Q: What does r²SCAN give for a neutral Cu interstitial in Si4C3Ge [Pmm2] (32-atom cell, from the pure elements)?
A: The ΔEf is 3.00 eV.

Task: estimate the GGA-PBEsol result for a neutral vacancy on the O sublattice (v_O) (2-fold site) in VO₂ (vanadium dioxide) [Pnma] (V-rich environment, 24 atoms per supercell).
Answer: ΔEf 1.87 eV

Q: What does GGA-PBE give for a neutral Li interstitial in CuAu-I ordered InGaAs2 [P-4m2] (32-atom cell, from the pure elements)?
A: The ΔEf is -0.16 eV.

Task: estimate the PET-MAD-S 1.6 (machine-learned potential) result for a neutral N antisite on the P site (NP) in Ga₂Al₂N₃P [Cm] (32-atom supercell, referenced to the pure elements).
Answer: ΔEf -2.53 eV

Task: estimate the GGA-PBEsol result for a neutral P antisite on the Co site (PCo) in calcium cobalt phosphide (CaCo₂P₂) [I4/mmm] (25-atom supercell, referenced to the pure elements).
Answer: ΔEf 2.80 eV

Q: What does GGA-PBEsol give for a neutral Ag antisite on the Pb site (AgPb) in silver lead oxide (Ag₅Pb₂O₆) [P-31m] (26-atom supercell, referenced to the pure elements)?
A: The ΔEf is 2.87 eV.

Q: What does optB88-vdW give for a neutral vacancy on the O sublattice (VO) (4-fold site) in monoclinic zirconium dioxide [P2₁/c] (Zr-rich environment, 24 atoms per supercell) (remark: doubtful: it includes the strain energy of another functional's geometry)?
A: The ΔEf is 0.89 eV.

Task: estimate the MACE-MPA-0 (machine-learned potential) result for a neutral vacancy on the O sublattice (VO) (site 4 of 4) in magnesium zinc oxide (Mg₃Zn₅O₈) [Imm2] (32-atom supercell, referenced to the pure elements).
Answer: ΔEf 4.60 eV

Task: estimate the DFT-LDA result for a neutral Sc antisite on the In site (ScIn) in scandium indium nitride (Sc₂InN₃) [C2/m] (24-atom supercell, referenced to the pure elements) (remark: doubtful: it includes the strain energy of another functional's geometry).
Answer: ΔEf -4.84 eV

Task: estimate the GGA-PBEsol result for a neutral vacancy on the Si sublattice (VSi) (next to 2 Mo, 6 Si, 2 Ti and 2 W) in titanium tungsten molybdenum silicide (Ti₂WMoSi₄) [Pmm2] (32-atom supercell, referenced to the pure elements).
Answer: ΔEf 2.97 eV

Q: What does GGA-PBEsol give for neutral interstitial Ge (Geᵢ) in germanium-I (32-atom supercell, referenced to the pure elements) (remark: doubtful)?
A: The ΔEf is 3.35 eV.

Task: estimate the vdW-DF-C09 result for a neutral vacancy on the Al sublattice (VAl) in copper scandium aluminum oxide (Cu₂ScAlO₄) [P2/m] (32-atom supercell, referenced to the pure elements) (remark: doubtful: it includes the strain energy of another functional's geometry).
Answer: ΔEf 9.02 eV

Q: What does DFT-LDA give for a neutral Zn antisite on the Ti site (ZnTi) in zinc titanium oxide (Zn₂Ti₃O₈) [R-3m] (26-atom supercell, referenced to the pure elements) (remark: doubtful: it includes the strain energy of another functional's geometry)?
A: The ΔEf is 8.46 eV.

Q: What does optB86b-vdW give for a neutral vacancy on the As sublattice (VAs) (site 1 of 2) in Al₆PAs₂Sb₃ [Pm] (48-atom supercell, referenced to the pure elements) (remark: doubtful: it includes the strain energy of another functional's geometry)?
A: The ΔEf is 3.35 eV.

Q: What does GGA-PBEsol give for a neutral vacancy on the Ge sublattice (VGe) in a sheet of GeSe (germanium selenide) (Se-rich environment, 36 atoms per supercell)?
A: The ΔEf is 0.50 eV.

Task: estimate the r²SCAN result for a neutral vacancy on the Cd sublattice (VCd) (site 3 of 5) in cadmium mercury sulfide (Cd₅HgS₆) [P3m1] (36-atom supercell, referenced to the pure elements).
Answer: ΔEf 4.41 eV

Task: estimate the PET-OMat-S (machine-learned potential) result for a neutral vacancy on the Sc sublattice (VSc) (site 1 of 2) in scandium aluminum nitride (Sc₄AlN₅) [C2/m] (30-atom supercell, referenced to the pure elements).
Answer: ΔEf 8.96 eV

Q: What does GGA-PBEsol give for a neutral Mo vacancy in WMoSi4 [Cmmm] (36-atom cell, from the pure elements)?
A: The ΔEf is 3.75 eV.

Task: estimate the r²SCAN result for a neutral vacancy on the O sublattice (VO) (next to 1 Ge and 2 Si) in GeSiO₄ [P2₁/c] (36-atom supercell, referenced to the pure elements) (remark: doubtful: it includes the strain energy of another functional's geometry).
Answer: ΔEf 5.58 eV

Q: What does MACE-MPA-0+D3(BJ) (machine-learned potential) give for a neutral vacancy on the Zn sublattice (VZn) in magnesium zinc oxide (MgZnO₂) [P3m1] (36-atom supercell, referenced to the pure elements)?
A: The ΔEf is 4.43 eV.

Task: estimate the rev-vdW-DF2 result for a neutral vacancy on the Se sublattice (VSe) (site 2 of 5) in WMo₃Se₅Te₃ [P3m1] (36-atom supercell, referenced to the pure elements).
Answer: ΔEf 3.23 eV

Q: What does GGA-PBE give for a neutral Si vacancy (site 3 of 6) in SiGe [P3m1] (36-atom cell, Si-rich) (remark: doubtful: it includes the strain energy of another functional's geometry)?
A: The ΔEf is 2.23 eV.

Task: estimate the PET-OMat-S (machine-learned potential) result for neutral interstitial Na (Naᵢ) in Na₂FBr [R-3m] (52-atom supercell, referenced to the pure elements).
Answer: ΔEf 0.45 eV

Q: What does vdW-DF-C09 give for a neutral vacancy on the Si sublattice (VSi) in Ge₂SiN₄ [I-42d] (28-atom supercell, referenced to the pure elements) (remark: doubtful: it includes the strain energy of another functional's geometry)?
A: The ΔEf is 10.25 eV.